DFT-PBEsol gives interstitial La in zircon-type hafnium(IV) silicate (in the lowest-energy configuration along its migration path) (remark: not checked against measurements) a defect relaxation volume in charge state +3 at EF = E_VBM of 22.3 Å³ and a relaxation volume in charge state +3 with the Fermi level at the conduction band minimum of 33.3 Å³.